First-principles data

At the PBEsol level, SrFeO2 (space group P4/mmm) shows a magnetic moment of 1.00 μB/atom.
According to WC, SnHfSi$_2$O$_8$ (space group Cm, No. 8) (remark: doubtful: it includes the strain energy of another functional's geometry) has a formation energy of -2.53 eV/atom.
According to PBEsol, Al3PAs2 (space group Imm2) has a static dielectric constant of 11.2.
At the PBEsol level, V$_3$Ga (space group Cmmm, No. 65) shows a density of states within about 0.2 eV of the Fermi level of 1.095 states/eV per atom and a mean Fermi velocity of 3.006 10⁵ m/s.
According to r²SCAN+D4, NaSbBr$_2$Cl$_2$ (space group Pm, No. 6) ((100) in-plane biaxial strain of +3%, no out-of-plane cell relaxation) has a calculated smallest direct gap of 2.362 eV.
At the HSE06@PBE level, Hf4Sn2SiGeO16 (space group P-4m2) (+1.6% uniaxial strain along [110]) shows a calculated smallest direct gap of 5.160 eV.
According to PBE, Zr2Co21C6 (space group Fm-3m) has a magnetic moment of 0.62 μB/atom.
At the PBE level, BaMnSb (space group Pnma, No. 62) shows a calculated gap between filled and empty bands at the mesh's k-points, which can be wider than the band gap (0 if under 0.1 eV) of 0.00 eV.